CsAlF4 (space group I4/mcm, No. 140) was studied in r2SCAN, where its energy above hull equals 8 meV/atom, its cohesive energy equals 4.94 eV/atom and its density equals 4.20 g/cm³.

SrPtP2O7 (space group Imma, No. 74) was studied in r2SCAN, where its nearest neighbours (P–O) equals 1.48 Å, its nearest neighbours (Pt–O) equals 2.04 Å and its nearest neighbours (Sr–O) equals 2.46 Å.

Li3MnH7 (space group Cm, No. 8) was studied in r2SCAN, where its volume equals 7 Å³ per atom.

Within r2SCAN, Mg3Ni4Ga (space group I4/mmm) is found to have an absorption of a small sphere in water (400 to 700 nm) of 24 μm²/μm³ and an absorption of a small sphere in water (700 to 1350 nm) of 6.1 μm²/μm³.

RbK(O2)3 (space group C2/m, No. 12) was studied in r2SCAN, where its nearest neighbours (O–O) equals 1.27 Å, its nearest neighbours (K–O) equals 2.74 Å and its nearest neighbours (Rb–O) equals 2.82 Å.

Within r2SCAN, Ni2IrSb (space group P4/mmm) is found to have a unscreened plasma energy of free electrons of 3.72 eV, a least unscreened plasma energy over polarisations of 2.73 eV, a lowest plasmon of 17.92 eV, a sunlight absorbed by an opaque piece of 40 %, a daylight through a 10 nm film of 14 % and a width of hyperbolic range of 0.00 eV.

Within r2SCAN, RbTlPbF4 (space group I4mm, No. 107) is found to have a field gradient Vzz (Pb) of -3.61 ×10²¹ V/m² and a field gradient's asymmetry (Pb) of 0.00.

Within r2SCAN+rVV10, Tm2MgSe4 (space group Fd-3m, No. 227) is found to have a distance to the next valence band of 0.00 eV.

Within r2SCAN, Ta3NbMo8 (space group Immm, No. 71) is found to have a volume of 16 Å³ per atom.

Within r2SCAN, Ba4Ag3Al (space group Pmm2) is found to have a resistivity times mean free path along worst axis of 93.0 ×10⁻¹⁶ Ω m².

AgPtO2 (space group P2/m, No. 10) was studied in r2SCAN, where its energy above hull equals 23 meV/atom, its cohesive energy equals 4.02 eV/atom, its density equals 10.24 g/cm³ and its formation energy with spin-orbit coupling equals -0.467 eV/atom.

Within r2SCAN+rVV10, K3AgNp2Se6 (space group C2/m, No. 12) is found to have a band centre from the valence band top (filled shells, Np 5f) of -0.99 eV, an electrons per atom (filled shells, Se 4p) of 4.7 and a band centre from the valence band top (filled shells, Se 4p) of -1.96 eV.

Within r2SCAN, Pd6CuAl (space group P4/mmm, No. 123) is found to have a nearest neighbours (Pd–Al) of 2.72 Å, a nearest neighbours (Pd–Pd) of 2.72 Å and a nearest neighbours (Pd–Cu) of 2.73 Å.

Within r2SCAN+rVV10, La6Rh2IrTe3 (space group C2/m) is found to have a mean interband ε2 from 800 to 2500 nm of 6.6.

HfTa2Nb3 (space group P4/mmm, No. 123) was studied in r2SCAN, where its colour CIELAB (L*) equals 76, its colour CIELAB (a*) equals 7, its colour CIELAB (b*) equals 4 and its colour CIELAB (C*) equals 8.

Within r2SCAN+U+rVV10, PaTiBr6 (space group C2/m, No. 12) is found to have an electron mass within layers of 3.1 m_e, an electron density of states mass of 7.6 m_e, an effective density of conduction states at 300 K of 5.3e+20 per cm³, a distance to the next conduction band of its spin of 0.04 eV, a distance to the conduction bottom of the other spin of 0.52 eV and a hole mass within layers of 46 m_e.